Simulation summary

formula & case & functional & remark & base-10 logarithm of the uptake rate on Ru(0001) relative to SiO$_2$ at 150 °C & base-10 logarithm of the uptake rate on Ru(0001) relative to SiO$_2$ at 250 °C & base-10 logarithm of the uptake rate on Ru(0001) relative to SiO$_2$ at 350 °C \\
\hline
pair of bare Ru(0001) and, as its reference, amorphous SiO$_2$ with 4.1 OH/nm² & initial uptake of bis(tert-butylimido)bis(dimethylamido)molybdenum with no inhibitor, precursor at 10 Pa & transition-state theory on rev-vdW-DF2//r²SCAN+rVV10 (no better than guessing on published processes) & this method missed its lab check on sticking probabilities; first steps on ideal surfaces, not a film's selectivity; one patch of a glass that a learned potential made; the slab has a lower form; this approach missed its lab check on selectivity; uptake on Ru(0001) may be too high; uptake on SiO2 may be too high & 0.0 & 0.0 & 0.0 \\